Computed values

[DFT-PBEsol] O3W [P2_12_12_1, #19], Nb_W defect, site fraction 1/8: substitution energy = 0.34 eV
[r2SCAN+rVV10] CoNa2O4Sn [P2/m, #10], Sb_Sn defect, site fraction 1/4: substitution energy = 2.04 eV